| Compound | Space group | Case | Functional | Remark | Result |
|---|---|---|---|---|---|
| hexagonal La2O3 | P-3m1 | Si on La's site next to a vacancy of La, charge -1, spin 1/2, about C1 symmetry, nucleus: La with 7 O at 2.35 to 2.67 Å, 2.49 Å from the atom with the most spin, mean of 2 alike | PBEsol on HSE06 geometries | this charge is never the stable one | Voronoi spin population of the atom -0.006 electrons |
| bare CoSi2(111), ending in a Si-Co-Si trilayer | - | I atom (bonded to Hf; one of 2 alike) of intact adsorbed HfI4, coverage 0.91 per nm² | r2SCAN ΔSCF on r2SCAN+rVV10 geometries | not checked against measurements; at best metastable, as a reacted form is lower | I 3d5/2 binding energy shift relative to I bonded to Hf in gas-phase HfI₄ (work function of the adsorbate-free surface added) -1.72 eV; I 3d5/2 BE shift, initial-state part (adsorbate-free surface WF added, reference: I bonded to Hf in gas-phase HfI₄) 0.08 eV; electronic relaxation part of the work-function-corrected iodine 3d5/2 XPS shift vs. I attached to Hf in HfI₄ vapour (Φ of the adsorbate-free surface added) -1.80 eV |
| p-OSG (SiCOH) with 2 CH3 per 3 Si (cell composition Si₂₇C₁₈O₄₅H₅₄) | - | reaction Si-O + H2S → Si-SH + H-O of one molecule with one Si-O bond, for a single site chosen for its low-energy product, bond length 1.63 Å, the Si under attack bound to 3 O and 1 C and the departing O to 2 Si at 151° to that bond | transition-state theory on r2SCAN+rVV10 | not checked against measurements; the glass is a bond-switching model; rough, as the saddle's unstable mode wasn't resolved; no tunnelling or back reaction | base-10 logarithm of the ZPE-inclusive rate prefactor in s⁻¹ at 900 °C 10.6 |
| copper dialuminide | I4/mcm, no. 140 | interstitial N paired with Ru substituting for Cu, θ structure, 96-site cell, d = 3.84 Å, 1 host atom neighbouring both, N with 4 Al neighbours | PBEsol on rescaled r2SCAN geometries | not checked against measurements | binding energy (positive for attraction) 0.093 eV |
| gaseous CCl2I2 | - | name: dichlorodiiodomethane | binary-encounter-Bethe (BEB) theory on G0W0 levels//ωB97X-D3(BJ) | not checked against measurements | electron energy at the peak of the ionisation cross section 60 eV |
| alpha-aluminium oxide | - | (Oᵢ–Hf_Al) defect complex, q = +2, S = 1/2, approximately C1 symmetry | PBEsol on HSE06 geometries | - | integrated spin density summed over all Al sites 0.01 electrons; integrated spin density summed over all Hf sites 0.00 electrons; integrated spin density summed over all O sites 0.99 electrons |
| trimolybdenum silicide | Pm3̄n, no. 223 | Pt_Mo, element-rich limits at μi = μi(pure element) or where a vacancy formation energy reaches zero, other compounds neglected | RPBE on r2SCAN geometries | not checked against measurements | Pt impurity formation energy in the Mo-rich limit, referenced to bulk Pt 1.19 eV; Pt impurity formation energy in the Si-rich limit, referenced to bulk Pt 0.78 eV |
| bare GaN (101̄0) substrate | - | Si atom (in Cl2HSi; bonded to H and 2 Cl, and to N of the surface) of reacted SiHCl3 (split into Cl2HSi (on Ga and N) and Cl (on Ga)), adsorbate coverage of 1.01 per nm² | PBEsol ΔSCF on r2SCAN+rVV10 geometries | not checked against measurements; other products may be lower | shift in silicon 2p3/2 binding energy from that of silicon bonded to H and 3 Cl in SiHCl₃ vapour -2.00 eV |
| cyclo[CH(SiI)CHCHCHCH](ads) → Cp(ads) + SiI(ads) on NiSi(010) with Ni/Si termination (b < a < c setting) | - | - | RPBE//rev-vdW-DF2 | not checked against measurements | reaction energy E_rxn, non-interacting separate adsorbates -0.45 eV |
| amorphous HfO₂ with 6.7 F atoms/nm² | - | C atom (bonded to 2 H and 2 C; one of 2 alike) of intact adsorbed Ru(EtCp)2, adsorbate coverage of 0.84 per nm² | r2SCAN ΔSCF on r2SCAN+rVV10 geometries | its lab check passed, but had no case like this; one small patch, and a learned potential made the glass; the surface is metastable, as it has a lower form | EB(C 1s) (adsorbate-free surface E_vac = 0, calibrated to one experimental line) 290.22 eV |
| wurtzite AlN | P63mc | Zn on Al's site next to interstitial H, net spin 0 μB at charge 0 and 1 μB at charge -1, in a metastable form at charge 0 | HISS | one charge is never the lowest (negative U); one vibration describes it poorly; the carrier changes its orbital on the way; from an extrapolated curve; such barriers missed their lab check, and real ones can be far lower | classical electron trapping barrier from configuration-coordinate potential energy curves, defect charge 0 before capture 0.85 eV; ΔEb for e⁻ capture (Marcus), initial charge state 0 0.93 eV |
| Zr(NEtMe)4 adsorbed on fluorinated bixbyite Y2O3(111), with 3.1 bridging F per nm² | - | coverage 0.52 per nm², intact | r2SCAN+rVV10 | - | shortest N_ads–Y_surf bond distance 2.57 Å; shortest Zr_ads–O_surf bond distance 2.17 Å; largest adsorption-induced change in Zr-N bond length 0.119 Å; largest adsorption-induced change in C-N bond length 0.039 Å; largest adsorption-induced change in C-H bond length -0.014 Å |
| antipolar o-HfO₂ (Pbca) with 6.25% Sc cation substitution compensated by 1.56% vacancies on the O sublattice | - | on a (001) polar-phase template at 0% epitaxial strain, in its own energetically favored orientation, one Hf₃₀Sc₂O₆₃ quasirandom configuration | PBEsol | not checked against measurements | shortest axis of the pseudocubic unit cell 5.017 Å; median of the three pseudocubic lattice parameters 5.045 Å; longest pseudocubic lattice parameter 5.221 Å |
| gaseous SeH(OMe) | - | name: hydrido(methoxo)selenium | binary-encounter-Bethe (BEB) theory on G0W0 levels//ωB97X-D3(BJ) | not checked against measurements | total electron ionization cross section at 70 eV 9.38 Å²; total electron ionization cross section at 100 eV 9.07 Å²; total electron ionization cross section at 200 eV 7.14 Å²; total electron ionization cross section at 500 eV 4.16 Å²; total electron ionization cross section at 1000 eV 2.52 Å² |
| the reaction MoH2Cp2* + O* → MoH2(cyclo[CCHCHCHCH])(Cp)* + OH* on Mo(110) | - | - | harmonic transition-state theory on optB88-vdW//rev-vdW-DF2 | the same calculation in rev-vdW-DF2 missed its lab check on barriers; an adsorbate's ring lies on the surface, and has nearly left its metal | log₁₀(k1/s⁻¹), forward step, per site with θ = 1 for each adsorbed reactant, T = 200 °C -2.9; log₁₀(k1/s⁻¹), forward step, per site with θ = 1 for each adsorbed reactant, T = 300 °C -0.1; log₁₀(k1/s⁻¹), forward step, per site with θ = 1 for each adsorbed reactant, T = 400 °C 1.9; log10 of the reverse reaction rate per site in s⁻¹ at unit coverages and 300 °C 3.2 |
| Si0.5Ge0.5(100)-(2×1), with one H on each dimer atom | - | band of the symmetric Hf-N stretch of N bonded to two C and Hf (mixed with the rock of CH3 bonded to N; symmetric N-C stretch of CH3 bonded to N; one mode per cell) at the reacting site after the step Si-H* + Hf(NMe2)4 → Si-Hf(NMe2)3* + HNMe2, 1.2 nm² cell | PBEsol | one random arrangement of the alloy; the product may have lower forms | average interatomic distance in the bonds that stretch 2.008 Å |
| Cu on Ti's site in amorphous Ti42C17N41 | - | mean over sites | PBEsol on r2SCAN geometries | not checked against measurements; a learned potential made the glass; some hops differ from the host atom's; only 2 sites gave a value; sites were chosen for an easy hop of the host's atom | dopant–vacancy pair binding energy, adjacent Ti vacancy, positive if attractive 0.17 eV |
| pentatitanium trisilicide | P6₃/mcm, no. 193 | solute Ca atoms, element-rich limits at μi = μi(pure element) or where a vacancy formation energy reaches zero, other compounds neglected | r2SCAN | this method missed its lab check; this route is in doubt | Ti-rich equilibrium activation enthalpy of diffusion via V_Ti, with its most stable site as the zero of energy 5.65 eV; equilibrium activation energy Q for diffusion via Ti vacancies in the Si-rich limit, measured from its lowest-energy site 4.35 eV |
| cubic indium sesquioxide | - | (Oᵢ–Zr_In) defect complex, charge 0, spin 1/2, on the In site with 6 O at a mean 2.19 Å, about C1 symmetry, nucleus: O with 1 Zr at 2.08 Å, 1 O at 2.09 Å and 2 In at 2.09 to 2.19 Å, 2.09 Å from the atom with the most spin | HSE06 | this charge is never the stable one | Fermi contact hyperfine coupling a_iso of ¹⁷O -78.1 MHz; anisotropic ¹⁷O hyperfine coupling constant b (A∥ = a + 2b) -65.2 MHz; quadrupolar coupling constant χ of oxygen-17 -3.90 MHz; nuclear quadrupole coupling asymmetry η 0.21; Voronoi spin population of the atom 0.394 electrons; Ns↑ − Ns↓ in the atom's PAW sphere 0.012 electrons |
| α-cristobalite SiO₂(101) surface with 4.9 single silanol groups/nm² | - | reaction O-Sn(tBu)(NMe2)2* + H2O → O-Sn(tBu)(NMe2)(OH)* + HNMe2 (co-reactant's ligand exchange; following O-H* + Sn(tBu)(NMe2)3 → O-Sn(tBu)(NMe2)2* + HNMe2; the grafted Sn is bonded to one O of the surface), slab area 1.63 nm² per cell | r2SCAN+rVV10 | charges from the smooth valence density | QTAIM charge on the reacting Sn atom at the transition state 1.99 e; QTAIM charge on the reacting N atom at the transition state -1.24 e |
| the aqueous cleavage of the Si-Ge bond of Si(GeH3)(OH)2-GeH3 (a cluster model of SiGe) by water | - | 6 further explicit waters, in pure water, associative path | ωB97M-V/SMD//B3LYP-D4 | this method missed its lab check; ωB97M-V's barriers for Ge and SiGe are far above those from measured etch rates | maximum Gibbs energy rise from the reactants or any minimum to a later transition state at 25 °C 73.7 kJ/mol; log10 k (Eyring, per bond, k in s⁻¹, 25 °C, pure water) -0.1 |
| ZnO, layered hexagonal, buckling suppressed by constraint, Ca dopant on 8.33% of cation sites | - | epitaxially strained to the (0001) plane of the wurtzite phase at -1% biaxial strain, single Zn₄₄Ca₄O₄₈ SQS | r2SCAN | not checked against measurements | a-axis length 3.249 Å; unit-cell parameter c 5.078 Å |
| Ti₂AlC | P6₃/mmc, no. 194 | Sc diffusion by exchange with a vacancy, substituting for Al, as a complex with a vacant Al site | PBEsol on r2SCAN geometries | the same calculation in r2SCAN missed its lab check; a structure wasn't relaxed in its final electronic state; diffusion in real samples may be far faster | diffusion activation energy at the equilibrium vacancy concentration, bulk Al reference 4.00 eV |
| zirconium | P6₃/mmc, no. 194 | solute Nb atoms | optB86b-vdW on r2SCAN geometries | the same calculation in r2SCAN missed its lab check on differences between solutes | Q_vac (equilibrium, from the most stable site) 2.71 eV |